Computed values

compound & system & functional & remark & reaction energy from separated reactants to separated products [eV] & energy of the separated products relative to the separated reactants, at the best site found [eV] & reaction energy from separated reactants to adsorbed products, before desorption [eV] & desorption energy of the volatile product [eV] \\
\hline
hydroxylated (111) surface of bixbyite-type In$_{2}$O$_{3}$, bearing 3.4 bridging OH groups per square nanometre & reaction O-H* + InMe2(dmp) → O-InMe(dmp)* + CH4 (first ligand exchange; dmp = 3-dimethylaminopropyl), surface supercell of 1.78 nm² & RPBE//r²SCAN+rVV10 & not checked against measurements & -0.54 & -0.32 & -0.40 & -0.14 \\